aluminium nitride, defect pair of B replacing Al and Mg replacing Al, charge 0, spin 1/2, about Cs symmetry, nucleus: Al with 4 N at 1.87 to 1.90 Å, 1.9 Å from the atom with the most spin / DD-PBE0 on HSE06 geometries (remark: the isotropic part lacks core polarization) / isotropic hyperfine parameter a for ²⁷Al: -25.1 MHz / ²⁷Al anisotropic hyperfine constant b (A∥ = a + 2b): 1.41 MHz
alpha-Al2O3 (R-3c), Ir on Al's site, charge -3, spin 1/2, about C1 symmetry, nucleus: Al with 6 O at 1.89 to 2.08 Å, 2.56 Å from the atom with the most spin / DD-PBE0 on HSE06 geometries (remark: this charge is never the stable one; the isotropic part lacks core polarization) / isotropic hyperfine parameter a for ²⁷Al: 28.1 MHz / ²⁷Al anisotropic hyperfine constant b (A∥ = a + 2b): 4.45 MHz